Within vdW-DF3-opt1, LaAl2In3Te6 (space group Cm) (remark: doubtful: it includes the strain energy of another functional's geometry) is found to have an energy of mixing from LaInTe2 and AlInTe2 in the R3m structure of 43.36 meV/atom.
Within LDA, La2AlIn3Te6 (space group Cm) (remark: doubtful: the cell and its end members may not have kept one structure) is found to have an energy of mixing from LaInTe2 and AlInTe2 in the R3m structure of 50.39 meV/atom.